First-principles data

PdNi3Si4 (Pm) / LDA (remark: doubtful: it includes the strain energy of another functional's geometry) / formation energy: -0.6 eV/atom
Ga2InYO6 (P-3m1, no. 164), fixed ScInGa2O6 cell / HSEsol / calculated band gap: 4.0 eV